Simulation summary

Q: What does rev-vdW-DF2 give for CH3OH adsorbed on Ru(0001) precovered with 1.3 dmbd per nm² (1.59 nm² cell, dmbd: 2,3-dimethylbutadiene) (remark: this method missed its lab check on clean surfaces; the clean surface's cell may differ in width)?
A: The adsorption energy relative to that on the clean surface (positive = destabilized) is 0.12 eV.

Q: What does ωB97M-V//ωB97X-D3(BJ) give for the abstraction SiCl(CH₃)₃(g) + Br(g) → SiCl(CH₂)(CH₃)₂(g) + HBr(g)?
A: The Eckart-barrier tunneling enhancement factor at the highest saddle point at 100 °C is 1, the Eckart-barrier tunneling enhancement factor at the highest saddle point at 200 °C is 1, the Eckart-barrier tunneling enhancement factor at the highest saddle point at 300 °C is 1 and the Eckart-barrier tunneling enhancement factor at the highest saddle point at 400 °C is 1.

Task: estimate the rev-vdW-DF2 result for an ordered monolayer of the thiol C6H5F9S (R-SH → RS* + H*, R = 1H,1H,2H,2H-perfluorohexyl, H* on a surface anion) on unfunctionalized AlN(101̄0) (surface density 3.24 molecules per nm², 1 in each cell) (remark: this kind of calculation missed its lab check; such tilts were far too large).
Answer: off-normal tilt of the molecular chains 42 deg

Task: estimate the transition-state theory on HSE06-D3(BJ)//r2SCAN+rVV10 with a ωB97M-V cluster correction result for the etch step (*O)3Si(OH) + HF(g) + H2O(g) → (*O)2SiF(OH) + *OH + H2O(g) (HF breaking the Si-O back bond, with H2O as the proton's relay) on α-quartz SiO₂(101̄0) with 7.6 vicinal silanols per 100 Å² (cell area 1.31 nm²) (remark: r2SCAN+rVV10 missed its lab check on barriers; a higher saddle may lie on the way).
Answer: log10 of the rate constant in s⁻¹ for reaction from the adsorbed state at 25 °C -21.9, log10 of the rate constant in s⁻¹ for reaction from the adsorbed state at 250 °C -7.3 and log10 of the rate constant in s⁻¹ for reaction from the adsorbed state at 600 °C 0.5

Task: estimate the DFT (r2SCAN) result for the (101̄0) surface plane of ZrB₂ [P6/mmm] (AlB₂-type structure, 16.5 Å thick slab, stepped surface, 3.17 × 7.10 Å surface cell) (remark: r2SCAN probably overstates the clean faces' magnetism).
Answer: E_vac − EF 4.17 eV
Experiment gives ZrB2 (P6/mmm) a work function of 3.67 eV (extrapolated to 0 K; increases linearly with temperature, thermionic emission).

Q: What does r2SCAN ΔSCF on r2SCAN+rVV10 geometries give for a surface Ga atom (bonded to 3 N, and to C of the adsorbate; 0.2 Å above the adsorbate-free surface's top heavy atom) beside reacted Pt(MeCp)Me3 (split into C8H13Pt (on Ga and N) and CH3 (on Ga)) on clean (101̄0)-oriented GaN surface (at a coverage of 1.01/nm²) (remark: its lab check passed, but had no case like this; its calibration, in a metal, may not carry over; other products may be lower)?
A: The Ga 2p3/2 core ionization energy (relative to the vacuum level of the surface with no adsorbate, calibrated using one experimental peak) is 1121.51 eV.

Task: estimate the DFT (PBEsol) result for fluorine migration along a Σ5 [001](310) symmetric tilt grain boundary of bcc-W (remark: the same calculation in r2SCAN missed its lab check).
Answer: Q along [001] (formation + migration) 0.61 eV, Q along [13̄0] (formation + migration) 1.39 eV, activation energy in the easiest direction minus the bulk value -0.43 eV and activation energy in the easiest direction minus the bulk value, plus the segregation energy -3.20 eV

Task: estimate the DD-PBE0 result for a substitutional fluorine impurity (F_O) in amorphous In-Ga-Zn-O of composition In:Ga:Zn = 3:1:1 (O site, originally CN = 3 with r(O–Ga) = 1.85, 1.95 Å and r(O–In) = 2.16 Å) (remark: a learned potential made the glass; not checked against measurements; one site in one model).
Answer: Fermi level, counted upwards from the conduction band minimum, at which the ion takes two electrons and parts into a neutral O vacancy and a distant ion (charge +1) 0.96 eV